Simulation summary

| formula | symmetry | theory | remark | E_f [eV/atom] | experimental value |
|---|---|---|---|---|---|
| CaPd2PSi | I4mm | HSE06 hybrid DFT | doubtful: it includes the strain energy of another functional's geometry | -0.96 | - |
| B4N3P | Cm | vdW-DF-C09 | doubtful: it includes the strain energy of another functional's geometry | -0.94 | - |
| Sn4SeTe7 | Cm | r2SCAN+rVV10 | - | -0.09 | - |
| Pt6AuSb | Fm-3m | DFT-LDA | - | -0.09 | - |
| BaAu3Ag2 | P6/mmm | MACE-MPA-0 (machine-learned potential) | - | -0.36 | - |
| Ti2PtAl3 | Cmmm | PET-OMat-S (machine-learned potential) | - | -0.66 | - |
| CsNa2TaS4 | I-42m | DFT-LDA | - | -1.36 | - |
| Cs2TeO4 | I4/mmm | HSE06 hybrid DFT | - | -1.26 | - |
| In4PBiSb2 | R3m | r2SCAN meta-GGA | - | -0.18 | - |
| Ti2VSi2Ge | Cmmm | r2SCAN+D3(BJ) | - | -0.47 | - |
| CaPtH4 | Immm | SevenNet-0 (machine-learned potential) | doubtful: it relaxed to a cell whose proportions differ from the given one's by over 8% | -0.51 | - |
| MgCu2ZnGa2 | P-3m1 | r2SCAN meta-GGA | - | -0.06 | - |
| NbVRuC | P-6m2 | SCAN+rVV10 | - | -0.40 | - |
| Ta3N2 | R-3c | GGA-PBEsol | - | -1.10 | - |
| Hf2InGa | P4/mmm | r2SCAN meta-GGA | - | -0.37 | - |
| Ti4C2GeZn | P-6m2 | DFT-LDA | doubtful: it includes the strain energy of another functional's geometry | -0.75 | - |
| Ca2HgNBi | P4/mmm | r2SCAN meta-GGA | - | -0.66 | - |
| Si2N2O | Cmc21 | SevenNet-0 (machine-learned potential) | - | -1.69 | formation enthalpy -925 kJ/mol (sinoite, 298.15 K) |
| Ca4PBiBr2 | P2/m | SevenNet-0+D3(BJ) (machine-learned potential) | - | -1.52 | - |
| Y4ZrTa3As4 | C2/m | LAK | doubtful: it includes the strain energy of another functional's geometry | -0.86 | - |
| PtCd | P4/nmm | r2SCAN meta-GGA | - | -0.17 | - |
| InGa3P3As | Cm | r2SCAN meta-GGA | - | -0.46 | - |
| Hg4Br3Cl3I2 | Fmm2 | r2SCAN+D3(BJ) | - | -0.69 | - |
| ZrHfN2 | P-6m2 | BLYP | doubtful: it includes the strain energy of another functional's geometry | -1.79 | - |
| BaAu3Si | R3m | OFR2 | - | -0.58 | - |
| ScGaF6 | Fm-3m | HSE06 hybrid DFT | - | -3.51 | - |
| Li2PbSe2 | P-3m1 | r2SCAN+D3(BJ) | doubtful: it includes the strain energy of another functional's geometry | -1.11 | - |
| TaMo2N3 | Amm2 | GGA-PBEsol | - | -0.77 | - |
| Ga5In3N8 | P3m1 | r2SCAN+rVV10 | - | -0.42 | - |
| YB2C2 | I4/mcm | GGA-PBEsol | - | -0.49 | - |
| Ag2CdSiSe2Te2 | Fmm2 | rVV10 | doubtful: it includes the strain energy of another functional's geometry | -0.17 | - |
| TiMn2O6 | P-31m | GGA-PBEsol | not the ground state | -2.18 | - |